Simulation summary

Compound, Case, Theory, Al–As(leaving group) Wiberg bond index, Charge of the central Al in Knizia's intrinsic atomic orbital scheme [e], net atomic charge of the leaving As from IAO population analysis [e]
aqueous Al–As cleavage intermediate of AlCl2(H2O)-AsH2 (cluster model for AlAs) with HBr as the attacking reagent, "3 further explicit waters, etchant at 1 mol/L, its parts already together, direct path with no adduct; at this point: with the bond whole and no new group other than water on the metal", ωB97M-V/SMD//B3LYP-D4, 0.47, 1.09, 0.29